First-principles data

wurtzite BeSe (space group P63mc), (11-20) surface, slab: large by the study of adsorption in HSE06+D4 (starting from r2SCAN's structures) → adsorption energy of CO by HSE06+D4 -0.72 eV
trigonal Dy2O2(O2) (space group P-3m1, #164) by r²SCAN → formation energy -3.15 eV/atom
rhombohedral AlGeS (space group R-3m, #166) by r2SCAN+D4 → density 3.29 g/cm³, energy above competing phases 66 meV/atom
monoclinic Sr2NiSi2 (space group C2/m, #12), (001) slab, no spin by r²SCAN → surface energy 0.63 J/m2
GdCuMg14Se16 (space group Fmm2) by r²SCAN → volume 20.9 Å³/atom
orthorhombic Cs3LiMgGaAs3 (space group Aem2, #39) by HSE06+D3 → calculated least direct gap 1.62 eV, calculated band gap with spin-orbit coupling 1.47 eV, density 4.83 g/cm³, energy above competing phases 29 meV/atom
cubic Fe2PtGa (space group F-43m, #216) by r²SCAN → largest atomic moment 3.03 μB, magnetisation 1.22 T, size of the spin polarisation at Fermi level 30 %, lead of parallel spins over the best other order 149 meV per magnetic atom
monoclinic CuCdAlTe3 (space group Cm, #8), (010) slab by r2SCAN+rVV10 → surface energy 0.45 J/m2
monoclinic EuIn16Ga18GeAs36 (space group Pm, #6) by r2SCAN+rVV10 (remark: the magnetic order is undecided) → magnetic moment 0.10 μB/atom
orthorhombic Ni7Al2O10 (space group Pmma, #51) by r2SCAN+U → density 5.91 g/cm³, energy above competing phases 21 meV/atom
tetragonal Hf3GeO8 (space group I-42m, #121), interstitial Cu by r2SCAN, against HSE06's band edges → defect's donor level, below the conduction-band bottom 1.35 eV, defect's deepest level, from the nearer band edge 2.61 eV, defect's acceptor level, above the valence-band top 4.76 eV
YSbSi2As8Te6 (space group P3), (0001) surface by r2SCAN+rVV10 → surface energy 0.11 J/m2
trigonal ZnGa11N12 (space group P31m, #157) by r²SCAN → volume 11.5 Å³/atom
triclinic GdY7Si8O28 (space group P1, #1) by r²SCAN → density 4.25 g/cm³, energy above competing phases 6 meV/atom, cohesive energy 6.90 eV/atom
Ni3Ge2 (space group P63/mcm) by r²SCAN → magnetic moment 0.00 μB/atom
trigonal GdZr2N3 (space group P-3m1, #164), (01-12) slab, slab: large by RPBE → adsorption energy of H by RPBE -0.19 eV